First-principles data

| Formula | Space group | Functional | Result |
|---|---|---|---|
| PdC6N4H8Cl2 | P-1, triclinic | r²SCAN+rVV10 | hole eff. mass (a direction) 1.7 m0; effective hole mass along a direction 2 degrees from the crystallographic b axis 16 m0 |
| La2Ag2O2SeS | P4mm, tetragonal | r2SCAN | La–O nearest-neighbor distance 2.38 Å; Ag–S nearest-neighbor distance 2.68 Å; Ag–Se nearest-neighbor distance 2.77 Å |
| YNiC | P4_2/mmc, tetragonal | r2SCAN | ε′(633 nm) 3.6; imaginary part of the dielectric function at 633 nm 12 |
| Ag2HfAs2O6 | C2/m, monoclinic | r2SCAN | cell volume per atom 16.9 Å3/atom |